| Crystal | Space group | Functional | Cohesive energy [eV per atom] | lab value |
|---|---|---|---|---|
| CuMgBeAlS4 | Pc | r2SCAN | 4.27 | - |
| Cu<sub>2</sub>Mg<sub>10</sub>Zn<sub>13</sub>Te<sub>24</sub> | Pm | r2SCAN | 2.72 | - |
| RbY<sub>3</sub>Hf<sub>2</sub>O<sub>9</sub> | P2<sub>1</sub>/m | r²SCAN+rVV10 | 7.17 | - |
| hexagonal close-packed lanthanum | - | r²SCAN+rVV10 | 4.21 | La (hexagonal, P63/mmc): cohesive energy 4.47 eV per atom |